DFT-r2SCAN predicts that Pd₅TlAs(101) (space group P4/mmm) (a half-occupied layer of Pd termination above Pd and Pd) has an isotropic surface stress f (tensile positive) of 0.5 N/m.